(0001) face of alpha-quartz SiO₂ bearing 9.7 fluorine atoms per square nanometer, etch step (*O)2SiF2 + HCl(g) → (*O)SiClF2 + *OH (HCl breaking the Si-O back bond), 1.44 nm² cell by RPBE//r2SCAN+rVV10 (remark: not checked against measurements) → ΔE_ads prior to reaction (< 0 when bound) 0.09 eV, product energy relative to the separated reactants 0.99 eV, relative energy of the product at the best site found (separated reactants as zero) 0.49 eV
Si(100) 2×1 with both atoms of every dimer bearing one H, etch step (*Si)2SiCl2 + Cl(g) → (*Si)SiCl3 + *Si• (Cl• breaking the Si-Si back bond; once the site has reacted with 1 HCl), 1.18 nm² cell by HSE06-D3(BJ)//r2SCAN+rVV10 (remark: not checked against measurements; its electronic state is in doubt; the radical is already chemically bound; without the halogen atom's spin-orbit coupling) → ΔE_ads before reaction (negative if bound) -1.10 eV